Computed values

Formula, Case, Theory, Remark, Result
aqueous-phase Zr–O bond breaking by the HF₂⁻ anion in zirconium silicate modeled by the ZrF₃-OSi(OH)₃ cluster, "3 additional explicit water molecules, 1 M etchant, pathway in which the metal first binds the incoming group", ωB97M-V/SMD//B3LYP-D4, "this method missed its lab check; includes the metal's uptake of water; the metal may hold too few waters; forms with a further bridge, which can be much lower, were left out", "Eel(reactant complex) − Eel(separated reactants) -159.9 kJ mol⁻¹; electronic energy change from the isolated reactants to the first TS (zirconium–fluorine bond formation and hydrogen transfer) -133.0 kJ mol⁻¹; first-intermediate electronic energy (after the metal binds a new group other than water, before bond cleavage) referenced to the reactants at infinite separation -177.0 kJ mol⁻¹; ΔE_TS2 vs. isolated reactants, Zr-F formation + H transfer -146.4 kJ mol⁻¹; ΔEel of INT2 vs. separated reactants (scissile bond intact, new non-aqua ligand on the metal) -191.4 kJ mol⁻¹; electronic energy of the hydrogen-transfer transition state (TS3) referenced to the infinitely separated reactants -192.0 kJ mol⁻¹"
reaction in which H₂O₂ oxidizes the Si-Si bond of the silicon model cluster Si(OH)₃-SiH(SiH₃)₂ in water, "stepwise oxidative pathway, 1 M etchant, 3 added explicit waters", ωB97M-V/SMD//B3LYP-D4, this method missed its lab check, "Eel(reactant complex) − Eel(separated reactants) -46.1 kJ mol⁻¹; electronic energy change from the isolated reactants to the first TS (silicon–oxygen bond formation and hydrogen transfer) 6.6 kJ mol⁻¹; ΔEel (separated reactants → INT1 adduct) 5.7 kJ mol⁻¹; electronic energy ΔE of the second TS (transfer of H) measured from the separated reactants 17.2 kJ mol⁻¹; electronic energy of the adduct intermediate IM2 with respect to the separated reactants -11.5 kJ mol⁻¹; electronic energy of the third transition state relative to the separated reactants (Si-O forms, Si-Si breaks, O-O breaks and 2 H transfers) 38.6 kJ/mol"
"wet HF etch of the Si-O bond in Si(CH₂CH₂CF₃)(CH₃)₂-OSiH₃, a cluster representing a silylated oxide or low-k film", "explicit solvation by 3 further H2O, 1 mol dm⁻³ etchant, by an associative mechanism", ωB97M-V/SMD//B3LYP-D4, this method missed its lab check, "Eel(reactant complex) − Eel(separated reactants) -27.3 kJ mol⁻¹; E_elec rel. to isolated reactants (TS1, Si-F formation, 2 × H transfer) 40.4 kJ mol⁻¹; electronic energy change on forming the intermediate adduct from the isolated reactants 39.8 kJ mol⁻¹; ΔEel(TS2, Si–O cleavage + 2 H transfers) vs. separated reactants 38.7 kJ mol⁻¹; ΔEel(separated reactants → product complex) -39.2 kJ mol⁻¹"
the aqueous cleavage of the Ge-Ge bond of Ge(OH)3-GeH3 (a cluster model of germanium) by F⁻ with NH4⁺, "3 further explicit waters, etchant at 1 mol/L, its parts already together, associative path", ωB97M-V/SMD//B3LYP-D4, this method missed its lab check, "Eel(reactant complex) − Eel(separated reactants) -50.7 kJ mol⁻¹; TS1 electronic energy relative to the free reactants (Ge-F bond forms) -39.9 kJ mol⁻¹; ΔEel (separated reactants → INT1 adduct) -45.9 kJ mol⁻¹; electronic energy of TS2 (Ge–Ge bond cleavage) relative to separated reactants 63.9 kJ mol⁻¹; electronic energy of the second intermediate (bond cleaved, new group on the central atom) relative to the separated reactants 57.0 kJ mol⁻¹; electronic energy of the hydrogen-transfer transition state (TS3) referenced to the infinitely separated reactants 76.9 kJ mol⁻¹"
Ge–Ge bond rupture on NH₂O⁻ attack in aqueous medium (germanium represented by the cluster GeH₂(OH)–GeH₃), "explicit solvation by 3 further H2O, 1 mol dm⁻³ etchant, by an associative mechanism", ωB97M-V/SMD//B3LYP-D4, this method missed its lab check, "Eel(reactant complex) − Eel(separated reactants) -48.7 kJ mol⁻¹; ΔEel (separated reactants → INT1 adduct) -49.8 kJ mol⁻¹; electronic energy of TS2 (Ge–Ge bond cleavage) relative to separated reactants 2.8 kJ mol⁻¹; electronic energy of the second intermediate (bond cleaved, new group on the central atom) relative to the separated reactants -9.1 kJ mol⁻¹; electronic energy of the hydrogen-transfer transition state (TS3) referenced to the infinitely separated reactants 31.3 kJ mol⁻¹; ΔEel(separated reactants → product complex) -42.4 kJ mol⁻¹"
the aqueous cleavage of the Si-N bond of Si(CH3)3-NHSiH3 (a cluster model of SiCN) by HF with H3PO4, "3 further explicit waters, etchant at 1 mol/L, its parts already together, direct path with no adduct", ωB97M-V/SMD//B3LYP-D4, this method missed its lab check, "Eel(reactant complex) − Eel(separated reactants) -57.1 kJ mol⁻¹; electronic energy of the transition state with respect to the isolated reactants, Si-F bond forming while Si-N breaks with a single H transfer -35.4 kJ mol⁻¹; ΔEel(separated reactants → product complex) -109.6 kJ mol⁻¹"
cleavage of the Ge–Si bond by aqueous OH⁻ in the GeH₂(SiH₃)-SiH₃ cluster model of SiGe, "no-adduct direct mechanism, +1 explicit H2O, 1 M etchant", ωB97M-V/SMD//B3LYP-D4, "this method missed its lab check; with so few waters the separated reactants lie too high, so the etchant seems too reactive", "Eel(reactant complex) − Eel(separated reactants) -15.4 kJ mol⁻¹; E(TS1) − E(separated reactants), Ge–O made and Ge–Si broken 42.8 kJ mol⁻¹; electronic energy of the reaction intermediate (bond broken, new group bound to the centre) relative to the isolated reactants 34.9 kJ mol⁻¹; electronic energy ΔE of the second TS (transfer of H) measured from the separated reactants 66.4 kJ mol⁻¹; ΔEel(separated reactants → product complex) -14.4 kJ mol⁻¹"
Hf-O bond cleavage of the Hf silicate cluster model Hf(OSiH₃)₂(OH)-OSiH₃ by acid hydrolysis with H₃O⁺ in water, "reactants plus 3 explicit H2O, etchant conc. 1 M, hydrolysis route", ωB97M-V/SMD//B3LYP-D4, "this method missed its lab check; includes the metal's uptake of water; the metal may hold too few waters; forms with a further bridge, which can be much lower, were left out", Eel(reactant complex) − Eel(separated reactants) -150.7 kJ mol⁻¹; electronic barrier to Hf–O bond scission measured from the separated reactants -95.8 kJ mol⁻¹; ΔEel(separated reactants → product complex) -115.7 kJ mol⁻¹
aqueous-phase Si–N bond cleavage by H2O in the silicon nitride model cluster Si(NH₂)₃-NH₂, "associative mechanism, in pure water, 2 extra water molecules treated explicitly", ωB97M-V/SMD//B3LYP-D4, this method missed its lab check, "Eel(reactant complex) − Eel(separated reactants) -42.2 kJ mol⁻¹; TS1 electronic energy relative to the free reactants (Si-O bond forms) 25.4 kJ mol⁻¹; electronic energy change on forming the intermediate adduct from the isolated reactants -69.9 kJ mol⁻¹; relative electronic energy of TS2 (Si-N scission, separated reactants as zero) -58.3 kJ mol⁻¹; ΔEel(separated reactants → product complex) -109.7 kJ mol⁻¹"
"Si-H bond of Si(SiH₃)₂(OH)-H, a cluster model of Si, cleaved in water by HF with H₃O⁺", "1 M pre-complexed etchant, +3 explicit H2O, associative route", ωB97M-V/SMD//B3LYP-D4, this method missed its lab check, "Eel(reactant complex) − Eel(separated reactants) -35.3 kJ mol⁻¹; E_elec rel. to isolated reactants (TS1, Si-F formation, 2 × H transfer) -15.3 kJ mol⁻¹; electronic energy change on forming the intermediate adduct from the isolated reactants -45.2 kJ mol⁻¹; electronic energy of the second transition state relative to the separated reactants (Si-H breaks and 2 H transfers) 21.3 kJ/mol; ΔEel(separated reactants → product complex) -111.2 kJ mol⁻¹"
wet-chemical Si-Si bond oxidation by aqueous peracetic acid in a Si(OH)₃-SiH(SiH₃)₂ cluster representing silicon, "stepwise oxidative pathway, 1 M etchant, 3 added explicit waters", ωB97M-V/SMD//B3LYP-D4, this method missed its lab check, "Eel(reactant complex) − Eel(separated reactants) -54.0 kJ mol⁻¹; electronic energy change from the isolated reactants to the first TS (silicon–oxygen bond formation and hydrogen transfer) 3.7 kJ mol⁻¹; ΔEel (separated reactants → INT1 adduct) -13.5 kJ mol⁻¹; electronic energy ΔE of the second TS (transfer of H) measured from the separated reactants -12.7 kJ mol⁻¹; electronic energy of the adduct intermediate IM2 with respect to the separated reactants -22.9 kJ mol⁻¹; electronic energy of the third transition state relative to the separated reactants (Si-O forms, Si-Si breaks, O-O breaks and H transfer) 2.3 kJ/mol"
reaction of aqueous OH⁻ with Si(SiH₃)₃-Br (a cluster model of Si after halogen etching) that breaks the Si-Br bond, "1 M etchant, +4 explicit H2O, direct reaction, no adduct formed", ωB97M-V/SMD//B3LYP-D4, this method missed its lab check, Eel(reactant complex) − Eel(separated reactants) -29.9 kJ mol⁻¹; ΔEel(separated reactants → product complex) -156.1 kJ mol⁻¹
Ge–O bond cleavage in Ge(OH)₃-OSiH₃ (a cluster model of SiGe oxide) by aqueous HF₂⁻, "1 extra explicit H2O, etchant concentration 1 mol/L, stepwise via adduct", ωB97M-V/SMD//B3LYP-D4, "this method missed its lab check; with so few waters the separated reactants lie too high, so the etchant seems too reactive", Eel(reactant complex) − Eel(separated reactants) -56.4 kJ mol⁻¹; TS1 electronic energy relative to the free reactants (Ge-F bond forms) -45.6 kJ mol⁻¹; electronic energy change on forming the intermediate adduct from the isolated reactants -66.0 kJ mol⁻¹; electronic energy of TS2 (Ge-O bond cleavage and H transfer) relative to the separated reactants -45.7 kJ mol⁻¹; ΔEel(separated reactants → product complex) -83.8 kJ mol⁻¹
the aqueous cleavage of the Si-N bond of Si(OH)3-NHSiH3 (a cluster model of silicon nitride) by H3PO4, "no further explicit waters, etchant at 1 mol/L, associative path", ωB97M-V/SMD//B3LYP-D4, this method missed its lab check, "Eel(reactant complex) − Eel(separated reactants) -42.2 kJ mol⁻¹; TS1 electronic energy relative to the free reactants (Si-O bond forms) -29.6 kJ mol⁻¹; electronic energy change on forming the intermediate adduct from the isolated reactants -75.2 kJ mol⁻¹; relative electronic energy of TS2 (Si-N scission, separated reactants as zero) -45.0 kJ mol⁻¹; ΔEel(separated reactants → product complex) -103.7 kJ mol⁻¹"
aqueous cleavage of the Si-H bond of SiH2(CH3)-H (a cluster model of hydrogen-rich SiC or SiCO) by water, "+3 explicit H2O, pure H2O, direct, no adduct", ωB97M-V/SMD//B3LYP-D4, this method missed its lab check, "Eel(reactant complex) − Eel(separated reactants) -13.2 kJ mol⁻¹; electronic energy of the transition state relative to the separated reactants, Si-O forms, Si-H breaks and 4 H transfers 104.7 kJ mol⁻¹; ΔEel(separated reactants → product complex) -63.1 kJ mol⁻¹"
aqueous cleavage of the Si-Si bond of SiH(OSiH3)2-SiH3 (a cluster model of silicon's native oxide) by water (helped by H3PO4), "explicit solvation by 3 further H2O, 1 mol dm⁻³ etchant, by an associative mechanism", ωB97M-V/SMD//B3LYP-D4, this method missed its lab check, Eel(reactant complex) − Eel(separated reactants) -32.8 kJ mol⁻¹; electronic energy change from the isolated reactants to the first TS (silicon–oxygen bond formation and hydrogen transfer) 20.7 kJ mol⁻¹; electronic energy change on forming the intermediate adduct from the isolated reactants 8.2 kJ mol⁻¹; Eel(TS2) − Eel(separated reactants) for Si-Si cleavage and 2 H transfers 43.5 kJ mol⁻¹; ΔEel(separated reactants → product complex) -152.6 kJ mol⁻¹
"bond-breaking attack by water, assisted by H2NCH2CH2NH2, on the Si–C bond of the low-k SiOCH model cluster Si(OSiH₃)₂(OH)–CH₃ in the aqueous phase", "explicit solvation by 3 further H2O, 1 mol dm⁻³ etchant, by an associative mechanism", ωB97M-V/SMD//B3LYP-D4, this method missed its lab check, Eel(reactant complex) − Eel(separated reactants) -59.1 kJ mol⁻¹; electronic energy change from the isolated reactants to the first TS (silicon–oxygen bond formation and hydrogen transfer) -2.7 kJ mol⁻¹; electronic energy change on forming the intermediate adduct from the isolated reactants -33.0 kJ mol⁻¹; electronic energy of TS2 (Si-C bond cleavage and H transfer) relative to the separated reactants 87.2 kJ mol⁻¹; ΔEel(separated reactants → product complex) -141.8 kJ mol⁻¹
oxidative attack of aqueous HO₂⁻ on the Si–Ge bond of the Si(GeH₃)(OH)₂–GeH₃ cluster model of SiGe, "stepwise oxidative pathway, 1 M etchant, 2 added explicit waters", ωB97M-V/SMD//B3LYP-D4, this method missed its lab check, "Eel(reactant complex) − Eel(separated reactants) -79.5 kJ mol⁻¹; electronic energy change on forming the intermediate adduct from the isolated reactants -80.4 kJ mol⁻¹; Eel(TS2) − Eel(separated reactants) for Ge-O bond formation, Si-Ge and O-O bond cleavage and H transfer -53.5 kJ mol⁻¹; ΔEel(separated reactants → product complex) -542.2 kJ mol⁻¹"
the aqueous cleavage of the Si-O bond of Si(OSiH3)(OH)2-OSiH3 (a cluster model of SiO2) by H3PO4, "1 further explicit water, etchant at 1 mol/L, associative path", ωB97M-V/SMD//B3LYP-D4, this method missed its lab check, Eel(reactant complex) − Eel(separated reactants) -46.4 kJ mol⁻¹; TS1 electronic energy relative to the free reactants (Si-O bond forms) -26.3 kJ mol⁻¹; ΔEel (separated reactants → INT1 adduct) -27.6 kJ mol⁻¹; electronic energy ΔE of the second TS (transfer of H) measured from the separated reactants 9.6 kJ mol⁻¹; electronic energy of the adduct intermediate IM2 with respect to the separated reactants -10.9 kJ mol⁻¹; electronic energy of TS3 (Si-O bond cleavage) relative to the separated reactants -6.6 kJ mol⁻¹
the aqueous cleavage of the Ge-O bond of Ge(OGeH3)2(OH)-OGeH3 (a cluster model of GeO2) by acid hydrolysis with H3O⁺, "3 further explicit waters, etchant at 1 mol/L, associative path", ωB97M-V/SMD//B3LYP-D4, "this method missed its lab check; probably too high, as the hydronium must stay beside the bond", Eel(reactant complex) − Eel(separated reactants) -58.2 kJ mol⁻¹; electronic energy change from the isolated reactants to the first TS (germanium–oxygen bond formation and hydrogen transfer) -26.7 kJ mol⁻¹; ΔEel (separated reactants → INT1 adduct) -45.3 kJ mol⁻¹; electronic energy of the adduct intermediate IM2 with respect to the separated reactants -46.7 kJ mol⁻¹; electronic energy ΔE of the second TS (transfer of H) measured from the separated reactants -28.2 kJ mol⁻¹; electronic energy change from the isolated reactants to intermediate 3 (adduct) -31.6 kJ mol⁻¹
the aqueous oxidation of the In-P bond of In(OH)2(H2O)-PH2 (a cluster model of InP) by H2O2, "4 further explicit waters, etchant at 1 mol/L, multistep oxidation", ωB97M-V/SMD//B3LYP-D4, this method missed its lab check; includes the metal's uptake of water; the metal may hold too few waters, Eel(reactant complex) − Eel(separated reactants) -89.7 kJ mol⁻¹; electronic energy of the first intermediate relative to the separated reactants (with the bond whole and no new group other than water on the metal after the oxidant has split) -405.5 kJ/mol; electronic energy of the second saddle point (2 H transferred) relative to the separated-reactant asymptote -357.7 kJ mol⁻¹; electronic energy of the second intermediate relative to the separated reactants (with the bond whole and no new group other than water on the metal after the oxidant has split) -374.1 kJ/mol; electronic energy of TS3 (In-P bond cleavage) relative to the separated reactants -368.2 kJ mol⁻¹; ΔEel(separated reactants → product complex) -497.6 kJ mol⁻¹
HF-mediated Al–Sb bond scission in the AlSb model cluster AlCl₂(H₂O)-SbH₂ in water, "3 additional explicit water molecules, 1 M etchant, pathway in which the metal first binds the incoming group", ωB97M-V/SMD//B3LYP-D4, this method missed its lab check; includes the metal's uptake of water; the metal may hold too few waters, "Eel(reactant complex) − Eel(separated reactants) -54.1 kJ mol⁻¹; electronic energy change from the isolated reactants to the first TS (aluminum–fluorine bond formation and hydrogen transfer) -35.4 kJ mol⁻¹; ΔEel of the intermediate vs. separated reactants (scissile bond intact, new non-aqua ligand on the metal) -82.4 kJ mol⁻¹; ΔEel(TS2, Al–Sb cleavage + 2 H transfers) vs. separated reactants -39.5 kJ mol⁻¹; ΔEel(separated reactants → product complex) -173.4 kJ mol⁻¹"
the aqueous cleavage of the Si-Si bond of Si(SiH3)F2-SiH3 (a cluster model of silicon) by water, "6 further explicit waters, in pure water, associative path", ωB97M-V/SMD//B3LYP-D4, this method missed its lab check, "Eel(reactant complex) − Eel(separated reactants) -33.5 kJ mol⁻¹; electronic energy change from the isolated reactants to the first TS (silicon–oxygen bond formation and hydrogen transfer) -5.9 kJ mol⁻¹; ΔEel (separated reactants → INT1 adduct) -41.9 kJ mol⁻¹; electronic energy of TS2 (Si–Si bond cleavage) relative to separated reactants 14.2 kJ mol⁻¹; electronic energy of the second intermediate (bond cleaved, new group on the central atom) relative to the separated reactants 12.8 kJ mol⁻¹; electronic energy of TS3 (2 H transfers) relative to the separated reactants 16.3 kJ mol⁻¹"
reaction of SiH(OH)₂–GeH₃ (model compound for SiGe) with HF and the H₃O⁺ ion that cleaves the Si–Ge linkage in water, "1 M pre-complexed etchant, +3 explicit H2O, associative route", ωB97M-V/SMD//B3LYP-D4, this method missed its lab check, "Eel(reactant complex) − Eel(separated reactants) -36.8 kJ mol⁻¹; electronic energy change from the isolated reactants to the first TS (silicon–fluorine bond formation and hydrogen transfer) -4.3 kJ mol⁻¹; ΔEel (separated reactants → INT1 adduct) -22.0 kJ mol⁻¹; relative electronic energy of TS2 (Si-Ge scission, separated reactants as zero) 8.0 kJ mol⁻¹; electronic energy of the second intermediate (bond cleaved, new group on the central atom) relative to the separated reactants -8.7 kJ mol⁻¹; electronic energy of TS3 (2 H transfers) relative to the separated reactants -4.1 kJ mol⁻¹"
"Ge-H cleavage, GeH(SiH₃)₂-H cluster for SiGe, water assisted by H₃PO₄, aqueous", "1 M etchant, +3 explicit H2O, direct reaction, no adduct formed", ωB97M-V/SMD//B3LYP-D4, this method missed its lab check, "Eel(reactant complex) − Eel(separated reactants) -24.8 kJ mol⁻¹; electronic energy of the transition state relative to the separated reactants (Ge-O forms, Ge-H breaks and H transfer) 96.4 kJ/mol; ΔEel(separated reactants → product complex) 1.5 kJ mol⁻¹"
aqueous-phase Si–N bond breaking by HF in silicon nitride modeled by the SiF₃-N(SiH₃)₂ cluster, "explicit solvation by 2 further H2O, 1 mol dm⁻³ etchant, by an associative mechanism", ωB97M-V/SMD//B3LYP-D4, this method missed its lab check, "Eel(reactant complex) − Eel(separated reactants) -25.8 kJ mol⁻¹; electronic energy change from the isolated reactants to the first TS (silicon–fluorine bond formation and hydrogen transfer) -23.1 kJ mol⁻¹; ΔEel (separated reactants → INT1 adduct) -56.8 kJ mol⁻¹; electronic energy of the second saddle point (2 H transferred) relative to the separated-reactant asymptote -32.4 kJ mol⁻¹; electronic energy of the adduct intermediate IM2 with respect to the separated reactants -60.7 kJ mol⁻¹; relative electronic energy of TS3 (Si–O bond forming, separated reactants = 0) -53.8 kJ mol⁻¹"
Cd–Se bond oxidation in Cd(OH)(H₂O)₂-SeH (CdSe cluster model) by aqueous H₂O₂, "stepwise oxidative pathway, 1 M etchant, 3 added explicit waters", ωB97M-V/SMD//B3LYP-D4, this method missed its lab check; includes the metal's uptake of water; the metal may hold too few waters, "Eel(reactant complex) − Eel(separated reactants) -82.4 kJ mol⁻¹; E_elec rel. to isolated reactants (TS1, Cd-O formation, 2 × H transfer) -41.0 kJ mol⁻¹; ΔEel of the intermediate vs. separated reactants (scissile bond intact, new non-aqua ligand on the metal) -76.4 kJ mol⁻¹; ΔEel(separated reactants → product complex) -204.4 kJ mol⁻¹"